Calculated properties

Formula & Space group & System & experiment & Theory & Result \\
\hline
PbZnO$_{2}$ & Pmma, no. 51 & - & - & rVV10 & density 6.926 g/cm³; average nearest-neighbor distance ⟨d$_{NN}$⟩ 2.120 Å; lattice parameter a 5.764 Å; unit-cell parameter b 5.801 Å; length of lattice vector c 4.368 Å; average of the 4 shortest interatomic distances from the Pb site 2.396 Å \\
MnPtCuNi$_{5}$ & Pmmm, no. 47 & - & - & PBEsol & density 11.07 g/cm³; average nearest-neighbor distance ⟨d$_{NN}$⟩ 2.483 Å; lattice parameter a 3.544 Å; unit-cell parameter b 5.051 Å; length of lattice vector c 5.085 Å; average of the 12 shortest interatomic distances from the Cu site 2.538 Å \\
PbHgS$_{2}$ & R-3m, no. 166 & - & - & r2SCAN & density 8.261 g/cm³; average nearest-neighbor distance ⟨d$_{NN}$⟩ 2.838 Å; lattice parameter a 4.090 Å; length of lattice vector c 19.64 Å; average of the 6 shortest interatomic distances from the S site 2.875 Å \\
ordered AlTe$_{0.5}$Se$_{0.5}$ & R3m, no. 160 & - & - & PBE+D3(BJ) & density 3.940 g/cm³; average nearest-neighbor distance ⟨d$_{NN}$⟩ 2.549 Å; lattice parameter a 3.903 Å; length of lattice vector c 24.97 Å; average of the 4 shortest interatomic distances from the Al site 2.565 Å \\
HfVW$_{2}$Si$_{4}$ & Pmm2, no. 25 & - & - & r2SCAN & density 9.756 g/cm³; average nearest-neighbor distance ⟨d$_{NN}$⟩ 2.546 Å; lattice parameter a 3.028 Å; unit-cell parameter b 7.709 Å; length of lattice vector c 5.174 Å; average of the 12 shortest interatomic distances from the V site 2.801 Å \\
MnGa$_{4}$ & Im-3m, no. 229 & +1.2% biaxial strain in the (001) plane & - & PBEsol & density 6.492 g/cm³; average nearest-neighbor distance ⟨d$_{NN}$⟩ 2.403 Å; smallest first-neighbour distance of manganese 2.403 Å; maximum distance from Mn to its first-shell neighbors 2.403 Å; out-of-plane strain normal to (001) -0.782 % \\
AuIn$_{2}$ & Fm-3m, no. 225 & - & density = 10.3 g/cm³, a = 6.51 Å (CaF2 type) & PBEsol & density 10.15 g/cm³; average nearest-neighbor distance ⟨d$_{NN}$⟩ 2.830 Å; lattice parameter a 6.535 Å; average of the 4 shortest interatomic distances from the In site 2.830 Å \\
AlCNi$_{3}$ & Pm-3m, no. 221 & +1.5% uniaxial strain along [110] & - & PBEsol & density 6.837 g/cm³; average nearest-neighbor distance ⟨d$_{NN}$⟩ 2.017 Å; smallest first-neighbour distance of carbon 1.863 Å; maximum distance from C to its first-shell neighbors 1.872 Å; mean transverse normal strain -0.543 % \\
PbVN$_{2}$F$_{2}$ & Pm, no. 6 & - & - & PBEsol & density 6.466 g/cm³; average nearest-neighbor distance ⟨d$_{NN}$⟩ 1.965 Å; lattice parameter a 5.083 Å; unit-cell parameter b 3.156 Å; length of lattice vector c 5.190 Å; β (conventional cell) 90.84 deg \\
Sc$_{3}$SnGe & Pm-3m, no. 221 & - & - & PBEsol & density 4.444 g/cm³; average nearest-neighbor distance ⟨d$_{NN}$⟩ 2.684 Å; lattice parameter a 4.958 Å; average of the 6 shortest interatomic distances from the Ge site 2.479 Å \\
SbBiO4 & Cmcm & - & - & LDA & density 8.149 g/cm³; lattice parameter a 3.929 Å; length of lattice vector c 5.490 Å \\
AgPtCu$_{6}$ & P-6m2, no. 187 & - & - & PBE & density 10.85 g/cm³; average nearest-neighbor distance ⟨d$_{NN}$⟩ 2.600 Å; lattice parameter a 5.291 Å; length of lattice vector c 4.320 Å; average of the 12 shortest interatomic distances from the Ag site 2.661 Å \\